- oxygen vacancy (V_O) in the vicinity of the Al₂O₃/Al₀.₂₅Ga₀.₇₅N(0001) interface, 3.0 Å deep in a-Al₂O₃ on Ga-face Al₀.₂₅Ga₀.₇₅N (0001), interface 1, 4 Al neighbours: HISS (remark: one site in one model; the same calculation in HSE06 missed its lab check) transition level above valence band of Al0.25Ga0.75N (+1/0) 4.00 eV
- N vacancy in the near-interface region of Si₃N₄ on polar-face Al₀.₂₅Ga₀.₇₅N, 4.0 Å deep in a-Si₃N₄ on N-face Al₀.₂₅Ga₀.₇₅N (0001̄), interface 2, 3 Si neighbours: HSE06 (remark: one site in one model; a metastable level; not converged with the cell's size; this method missed its lab check) transition level above valence band of Al0.25Ga0.75N (+3/+2) 2.55 eV, transition level below conduction band of Al0.25Ga0.75N (+3/+2) 1.17 eV, transition level above valence band of amorphous Si3N4 (+3/+2) 1.90 eV, transition level below conduction band of amorphous Si3N4 (+3/+2) 2.55 eV
- Ga dangling bond (backed by three N) with added H near the interface of SiO2 on the polar faces of Al0.25Ga0.75N, in Al₀.₂₅Ga₀.₇₅N, 0.5 Å from the metal-polar Al₀.₂₅Ga₀.₇₅N(0001)/SiO₂ interface (no. 1): TASK (remark: one site in one model; a lower structure may be missing; the passivant doesn't stay bonded at the defect; the defect moves or rebonds away from this site; the same calculation in HSE06 missed its lab check) transition level above valence band of Al0.25Ga0.75N (+2/0) 1.33 eV